{"formula": "amorphous Si3N4 with 4.3 NH2 and 4.3 NH per nm², carrying the product of Ru(PhEt)(Et-chd) → Ru(PhEt)* + Et-chd", "case": "reaction Ru(PhEt)* + H2 → RuH(PhEt·H)*, 1.16 nm² cell", "xc": "r2SCAN+rVV10", "remark": "not checked against measurements; a lower path may exist; a spin crossing wasn't calculated; includes a rearrangement of the surface; its edge-sharing tetrahedra may be unusually reactive; one patch of a glass that a learned potential made; the precursor's own reaction is doubtful; the reference surface relaxed to a lower form; the slab has a lower form; the surface rearranged as it relaxed", "activation barrier relative to the adsorbed state [eV]": 0.47}